First-principles data

With binary-encounter-Bethe (BEB) theory on Hartree-Fock orbitals with an ωB97M-V threshold, we obtain for gaseous GeMe(NH2)2 (name: diamido(methyl)germanium) (remark: this method missed its lab check) a peak total electron-impact ionization cross section of 11.6 Å².

With binary-encounter-Bethe (BEB) theory on G0W0 levels//ωB97X-D3(BJ), we obtain for gaseous Zn(NEt2) (name: (diethylamido)zinc) (remark: this method missed its lab check) a peak total electron-impact ionization cross section of 17.5 Å².

With binary-encounter-Bethe (BEB) theory on G0W0 levels//ωB97X-D3(BJ), we obtain for gaseous BaCl2 (name: barium dichloride) (remark: this method missed its lab check; too low, as an outer core shell is left out) a peak total electron-impact ionization cross section of 12.5 Å².

With binary-encounter-Bethe (BEB) theory on G0W0 levels//ωB97X-D3(BJ), we obtain for gaseous MoOFCl (name: chlorofluorooxomolybdenum) (remark: not checked against measurements) a peak total electron-impact ionization cross section of 10.4 Å² and an electron energy at the peak of the ionization cross section of 86 eV.

Calculations on gaseous MgHEt (name: ethylhydridomagnesium) with binary-encounter-Bethe (BEB) theory on G0W0 levels//ωB97X-D3(BJ) (remark: this method missed its lab check) yield a peak total electron-impact ionization cross section of 10.2 Å².

Calculations on gaseous In(CH2Ph)Cl2 (name: (benzyl)dichloroindium) with binary-encounter-Bethe (BEB) theory on G0W0 levels//ωB97X-D3(BJ) (remark: this method missed its lab check) yield a peak total electron-impact ionization cross section of 27.4 Å².

Calculations on gaseous Cu(dmae)2 (name: bis(2-dimethylaminoethoxo)copper) with binary-encounter-Bethe (BEB) theory on G0W0 levels//ωB97X-D3(BJ) (remark: not checked against measurements) yield a peak total electron-impact ionization cross section of 35.2 Å² and an electron energy at the peak of the ionization cross section of 83 eV.

Calculations on gaseous Al(OiPr)2 (name: diisopropoxoaluminium) with binary-encounter-Bethe (BEB) theory on G0W0 levels//ωB97X-D3(BJ) (remark: this method missed its lab check) yield a peak total electron-impact ionization cross section of 24.1 Å².

With binary-encounter-Bethe (BEB) theory on G0W0 levels//ωB97X-D3(BJ), we obtain for gaseous PHF (name: fluorohydridophosphorus) (remark: this method missed its lab check) a peak total electron-impact ionization cross section of 4.85 Å².

Calculations on gaseous MnCp(CO)2(CNMe) (name: dicarbonyl(cyclopentadienyl)(methyl isocyanide)manganese) with binary-encounter-Bethe (BEB) theory on G0W0 levels//ωB97X-D3(BJ) (remark: not checked against measurements) yield a peak total electron-impact ionization cross section of 29.7 Å² and an electron energy at the peak of the ionization cross section of 82 eV.

Calculations on gaseous CrF (name: chromium monofluoride) with binary-encounter-Bethe (BEB) theory on G0W0 levels//ωB97X-D3(BJ) (remark: not checked against measurements) yield a peak total electron-impact ionization cross section of 5.86 Å² and an electron energy at the peak of the ionization cross section of 96 eV.

Calculations on gaseous Bi(NH2) (name: amidobismuth) with binary-encounter-Bethe (BEB) theory on Hartree-Fock orbitals with an ωB97M-V threshold (remark: this method missed its lab check) yield a peak total electron-impact ionization cross section of 7.77 Å².

Calculations on gaseous ZnMe(NSi2H6) (name: (disilylamido)(methyl)zinc) with binary-encounter-Bethe (BEB) theory on Hartree-Fock orbitals with an ωB97M-V threshold (remark: this method missed its lab check) yield a peak total electron-impact ionization cross section of 15.4 Å².

Calculations on gaseous SbCl3(NHMe2) (name: trichloro(dimethylamine)antimony) with binary-encounter-Bethe (BEB) theory on G0W0 levels//ωB97X-D3(BJ) (remark: this method missed its lab check) yield a peak total electron-impact ionization cross section of 23.9 Å².

With binary-encounter-Bethe (BEB) theory on Hartree-Fock orbitals with an ωB97M-V threshold, we obtain for gaseous SrI (name: strontium monoiodide) (remark: this method missed its lab check) a peak total electron-impact ionization cross section of 12.0 Å².

With binary-encounter-Bethe (BEB) theory on Hartree-Fock orbitals with an ωB97M-V threshold, we obtain for gaseous Ga(acac)3 (name: tris(acetylacetonato)gallium) (remark: this method missed its lab check) a peak total electron-impact ionization cross section of 44.5 Å².

Calculations on gaseous AsBr3 (name: arsenic tribromide) with binary-encounter-Bethe (BEB) theory on Hartree-Fock orbitals with an ωB97M-V threshold (remark: this method missed its lab check) yield a peak total electron-impact ionization cross section of 15.0 Å².

Calculations on gaseous YCl2I (name: dichloroiodoyttrium) with binary-encounter-Bethe (BEB) theory on G0W0 levels//ωB97X-D3(BJ) (remark: not checked against measurements) yield a peak total electron-impact ionization cross section of 16.7 Å² and an electron energy at the peak of the ionization cross section of 62 eV.

Calculations on gaseous SnMeCl (name: chloro(methyl)tin) with binary-encounter-Bethe (BEB) theory on G0W0 levels//ωB97X-D3(BJ) (remark: this method missed its lab check) yield a peak total electron-impact ionization cross section of 11.5 Å².

Calculations on gaseous Ti(MeCp)I3 (name: triiodo(methylcyclopentadienyl)titanium) with binary-encounter-Bethe (BEB) theory on G0W0 levels//ωB97X-D3(BJ) (remark: not checked against measurements) yield a peak total electron-impact ionization cross section of 35.1 Å² and an electron energy at the peak of the ionization cross section of 61 eV.

Calculations on gaseous Ru(CO)3 (name: tricarbonylruthenium) with binary-encounter-Bethe (BEB) theory on G0W0 levels//ωB97X-D3(BJ) (remark: not checked against measurements) yield a peak total electron-impact ionization cross section of 15.7 Å² and an electron energy at the peak of the ionization cross section of 84 eV.

With binary-encounter-Bethe (BEB) theory on Hartree-Fock orbitals with an ωB97M-V threshold, we obtain for gaseous ZnH(iPr) (name: hydrido(isopropyl)zinc) (remark: this method missed its lab check) a peak total electron-impact ionization cross section of 11.5 Å².

Calculations on gaseous HfCl4(AsH3) (name: (arsine)tetrachlorohafnium) with binary-encounter-Bethe (BEB) theory on G0W0 levels//ωB97X-D3(BJ) (remark: not checked against measurements) yield a peak total electron-impact ionization cross section of 22.9 Å² and an electron energy at the peak of the ionization cross section of 66 eV.

Calculations on gaseous Mn(MeCp)(CO)2 (name: dicarbonyl(methylcyclopentadienyl)manganese) with binary-encounter-Bethe (BEB) theory on G0W0 levels//ωB97X-D3(BJ) (remark: not checked against measurements; a ground state's spin is unsure) yield a peak total electron-impact ionization cross section of 25.1 Å² and an electron energy at the peak of the ionization cross section of 82 eV.

Calculations on gaseous MoCl4Br (name: bromotetrachloromolybdenum) with binary-encounter-Bethe (BEB) theory on G0W0 levels//ωB97X-D3(BJ) (remark: not checked against measurements) yield a peak total electron-impact ionization cross section of 22.8 Å² and an electron energy at the peak of the ionization cross section of 68 eV.

With binary-encounter-Bethe (BEB) theory on G0W0 levels//ωB97X-D3(BJ), we obtain for gaseous Me2O (name: dimethyl ether) (remark: this method missed its lab check) a peak total electron-impact ionization cross section of 7.85 Å².

Calculations on gaseous GaBr3(py) (name: tribromo(pyridine)gallium) with binary-encounter-Bethe (BEB) theory on Hartree-Fock orbitals with an ωB97M-V threshold (remark: this method missed its lab check) yield a peak total electron-impact ionization cross section of 25.4 Å².

With binary-encounter-Bethe (BEB) theory on Hartree-Fock orbitals with an ωB97M-V threshold, we obtain for gaseous SbH2Et (name: ethyldihydridoantimony) (remark: this method missed its lab check) a peak total electron-impact ionization cross section of 11.1 Å².

With binary-encounter-Bethe (BEB) theory on Hartree-Fock orbitals with an ωB97M-V threshold, we obtain for gaseous ZnEt(OiPr) (name: ethyl(isopropoxo)zinc) (remark: this method missed its lab check) a peak total electron-impact ionization cross section of 17.6 Å².

With binary-encounter-Bethe (BEB) theory on Hartree-Fock orbitals with an ωB97M-V threshold, we obtain for gaseous SiH3(NEtMe) (name: (ethylmethylamino)silane) (remark: this method missed its lab check) a peak total electron-impact ionization cross section of 14.4 Å².